DFT results

Q: What does r2SCAN+rVV10 give for a freestanding GaN thin film with (0001) orientation and 6 cation layers derived from the wurtzite structure (P63mc) (zero adsorbate coverage) (remark: not checked against measurements; includes the effect of the field from its faces' net charge)?
A: The excess stress per surface in the direction of the 3.19 Å cell edge (positive values tensile) is -2.85 N/m, the excess stress per surface transverse to the 3.19 Å cell edge (positive values tensile) is -2.79 N/m and the magnitude of the excess stress σ$_{xy}$ per face (x along the 3.19 Å cell edge) is 0.05 N/m.